| Crystal | Space group | System | Method | Remark | Result | lab value |
|---|---|---|---|---|---|---|
| Cd2NiC10N4O8H14Cl4 | P-1 | - | HSE06 | - | net magnetization 0.05 μ_B/atom | - |
| W2Ru3Ni | Cm | - | r2SCAN | - | ⟨dNN⟩ (Ru site, 12-fold coordination) 2.699 angstrom | - |
| AgCu3Al3 | R3m | - | MACE-MPA-0 (machine-learned potential) | - | modulus of rigidity (Hill average) 34.44 GPa; Hill-averaged Young's modulus 92.84 GPa; elastic stiffness c11 140.3 GPa; elastic stiffness c12 83.83 GPa; elastic stiffness c13 73.27 GPa; elastic stiffness c33 176.0 GPa | - |
| Sr2CoZnO2S2 | P3m1 | - | HSE06 | - | calculated band gap 3.15 eV | - |
| In3PAsSb | Pm | under uniaxial strain of -3.6% in the [100] direction, other dimensions fixed | r2SCAN | - | median of the optical transition energies 3.739 eV; strain energy per atom 11.61 meV/atom; uniaxial stress (tension positive) -3.570 GPa | - |
| CaSnS3 | Pm-3m | P = 12 GPa | r2SCAN | - | D(E) averaged from about 0.2 eV below to about 0.2 eV above EF 0.300 states/eV per atom; modulus of rigidity (Hill average) 43.50 GPa; Hill-averaged Young's modulus 116.1 GPa; elastic stiffness c11 223.9 GPa; elastic stiffness c12 63.48 GPa; elastic stiffness c44 28.15 GPa | - |
| TiAsS4 | P2/m | - | WC | - | D(E) averaged from about 0.2 eV below to about 0.2 eV above EF 0.422 states/eV per atom | - |
| Y3PdLi2 | P4/mmm | - | WC | - | D(E) averaged from about 0.2 eV below to about 0.2 eV above EF 1.048 states/eV per atom | - |
| ordered In2S2Se0.5Te0.5 | C2/m | - | PBEsol | - | D(E) averaged from about 0.2 eV below to about 0.2 eV above EF 0.411 states/eV per atom | - |
| Ta2Mo3 | I4/mmm | - | EAM (force field) | - | elastic stiffness c44 101.3 GPa; Voigt-Reuss-Hill Poisson ratio ν_VRH 0.318; polycrystalline longitudinal elastic wave velocity vl 5.206 km/s; polycrystalline shear wave velocity 2.692 km/s; θD from elastic constants 352.7 K | - |
| MgHg2ZnSe4 | Ama2 | - | r2SCAN | - | harmonic mean of the directional hole effective masses 0.237 m_e | - |
| TlInB2O6 | R-3 | -3% biaxial strain in (11-20), no Poisson relaxation | r2SCAN | - | harmonic mean of the directional hole effective masses 1.305 m_e; mean in-plane normal stress in the tension-positive convention -12.08 GPa | - |
| lead sulfide | I4/mmm | - | r²SCAN+rVV10 | - | calculated density 7.564 g/cc; average distance from each atom to its closest neighbor 2.971 angstrom; a 4.205 angstrom; lattice constant c 5.942 angstrom; ⟨dNN⟩ (Pb site, 3-fold coordination) 2.972 angstrom | PbS (cubic, Fm-3m): density = 7.6 g/cm³ (298 K) |
| SrLiSb | P63/mmc | - | LDA | - | bulk modulus B 40 GPa | - |
| Co4Ga3Sn | R-3m | - | MACE-MPA-0 (machine-learned potential) | - | formation enthalpy -0.17 eV/atom | - |
| Sr2CuO2I | R-3m | - | r2SCAN | doubtful | harmonic mean of the directional hole effective masses 9.333 m_e | - |